Simulation summary

Li2SrPbAs2 (#164) (fixed Li2SrPbSb2 cell) was studied in HSE06, where its average nearest-neighbor distance ⟨d_NN⟩ equals 2.995 Å and its mean distance d_avg of the 10 nearest atoms from the As site equals 3.219 Å. GeSn2S5Se (#156) was studied in MACE-MPA-0+D3(BJ) (machine-learned potential), where its volume equals 22 A^3/atom. Cd3HgS2Te2 (#156) was studied in Stillinger-Weber (force field), where its wavenumber of the lowest-lying optical phonon at the Brillouin zone centre (negative if imaginary) equals 36.47 1/cm. Within r2SCAN, Hf3Co2Cu (P4/mmm) is found to have a wavenumber of the lowest-lying optical phonon at the Brillouin zone centre (negative if imaginary) of 48.41 1/cm. BeCd3Te4 (#8) was studied in HSE06, where its calculated E_gap equals 1.9 eV. ordered Sc0.5Al0.5N (#12) (uniaxially strained by +2% along [100]) was studied in PET-OMAD-S (machine-learned potential), where its volume equals 10 A^3/atom. Within HSE06, Cs2NaGaH6 (Fm-3m) (remark: doubtful: it includes the strain energy of another functional's geometry) is found to have a ΔE_f of -0.2 eV atom⁻¹. Within r2SCAN, SrAuAl3 (#107) is found to have a crystallographic density D_x of 5.677 g/cm^3, an average nearest-neighbor distance ⟨d_NN⟩ of 2.742 Å, a lattice constant a of 4.340 Å, a length of lattice vector c of 11.35 Å and an Al-site bond distance averaged over the first neighbor shell of 2.674 Å. Ca2Pd2In (#71) (fixed Ca2Pd2Ag cell) was studied in rev-vdW-DF2, where its density of states N(E) averaged over approximately E_F ± 0.2 eV equals 0.562 states/eV per atom. RbYS2 (#160) was studied in PET-OMat-S (machine-learned potential), where its Tr(κ_L)/3 at room temperature equals 3.375 W m⁻¹ K⁻¹, its κ_ph(300 K) perpendicular to the c axis equals 4.099 W m⁻¹ K⁻¹, its lattice thermal conductivity κ_L along c at room temperature equals 1.928 W m⁻¹ K⁻¹ and its average lattice thermal conductivity of the isotopically pure crystal at room temperature equals 3.400 W m⁻¹ K⁻¹. Within rVV10, CO2 (#136) (pressure: 6 GPa) is found to have a wavenumber of the lowest-lying optical phonon at the Brillouin zone centre (negative if imaginary) of 157.3 1/cm. TiVSi (#129) (uniaxially strained by -2% along [100]) was studied in r2SCAN, where its wavenumber of the lowest-lying optical phonon at the Brillouin zone centre (negative if imaginary) equals 166.3 1/cm. MgPt3 (#69) was studied in r2SCAN, where its density of states N(E) averaged over approximately E_F ± 0.4 eV equals 0.931 states/eV per atom and its max. Γ phonon freq. (computed cell) equals 275.3 1/cm. Within MACE-MPA-0 (machine-learned potential), Pb3Hg2S3Te2 (R3m) (remark: without LO-TO splitting) is found to have a highest-frequency Γ mode without LO–TO splitting of 216 1/cm. Within r2SCAN, Ta3Cr (#71) is found to have a density of states N(E) averaged over approximately E_F ± 0.2 eV of 0.918 states/eV per atom and a ⟨v_F⟩ of 4.371 10⁵ m/s. Cs2MoOF5 (#107) (-3.6% (001) biaxial strain, out-of-plane dimension fixed) was studied in PBEsol0, where its wavenumber of the lowest-lying optical phonon at the Brillouin zone centre (negative if imaginary) equals 63.89 1/cm.